Simulation summary

Within LDA, TaMoSi2C4 (P3m1, no. 156) (P = 6 GPa) is found to have a mean density of states in a window of roughly ±0.2 eV centred on EF of 0.390 states/eV per atom.
Within PBEsol+SOC, ZrFe2Sb (P63/mmc) (remark: not the ground state) is found to have a mean density of states in a window of roughly ±0.2 eV centred on EF of 0.998 states/eV per atom, a largest on-site spin moment of 1.605 μ_B and a largest orbital moment magnitude on any atom of 0.043 μ_B.
Within PBEsol, Ti3SiB (Cmcm, no. 63) (P = 2 GPa) (remark: doubtful: it relaxed to a cell whose proportions differ from the given one's by over 8%) is found to have a mean density of states in a window of roughly ±0.2 eV centred on EF of 0.664 states/eV per atom.
ZrVSnSe6 (P3m1, no. 156) was studied in r2SCAN+rVV10, where its mean density of states in a window of roughly ±0.2 eV centred on EF equals 0.291 states/eV per atom, its spin polarisation of the electronic states near the Fermi level equals 72.42 % and its largest on-site spin moment equals 1.555 μ_B.
Within HSE06, alpha′-Ag3In (Pm-3m) (+1.2% uniaxial strain along [110]) is found to have a mean density of states in a window of roughly ±0.2 eV centred on EF of 0.243 states/eV per atom and an avg. Fermi velocity vF of 14.71 10⁵ m/s.
Ir7Ag (Fmm2) was studied in mBEEF, where its mean density of states in a window of roughly ±0.2 eV centred on EF equals 1.060 states/eV per atom.
VAg8 (I4/mmm) was studied in rSCAN, where its mean density of states in a window of roughly ±0.2 eV centred on EF equals 0.494 states/eV per atom, its spin polarisation of the electronic states near the Fermi level equals 36.52 % and its largest on-site spin moment equals 2.742 μ_B.
Within OFR2, V2Pd3 (I4/mmm, no. 139) (+1.5% uniaxial strain parallel to [110]) is found to have a mean density of states in a window of roughly ±0.2 eV centred on EF of 1.013 states/eV per atom.
Within PBEsol, SrZn2YTe4 (P2/m, no. 10) is found to have a mean density of states in a window of roughly ±0.2 eV centred on EF of 0.478 states/eV per atom, an isotropic shear modulus μ (Hill approximation) of 16.55 GPa, a VRH Young's modulus of 44.04 GPa, a Voigt-Reuss-Hill Poisson ratio ν_VRH of 0.331, a polycrystalline longitudinal sound velocity of 3.295 km s⁻¹ and a polycrystalline transverse sound velocity of 1.657 km s⁻¹.
CuZnAs (P6_3mc, no. 186) was studied in vdW-DF-cx, where its mean density of states in a window of roughly ±0.2 eV centred on EF equals 0.094 states/eV per atom.
MoCo4Al5 (P4/mmm) (-3% biaxial strain in the (100) plane) was studied in PBEsol (remark: doubtful: the average over energy may be far from the value at the Fermi level itself, and can even change the other way), where its mean density of states in a window of roughly ±0.2 eV centred on EF equals 0.595 states/eV per atom.
hcp In (P63/mmc) was studied in optPBE-vdW, where its mean density of states in a window of roughly ±0.2 eV centred on EF equals 0.480 states/eV per atom, its avg. Fermi velocity vF equals 12.18 10⁵ m/s and its structural energy difference relative to the I4/mmm form equals 0.25 meV per atom.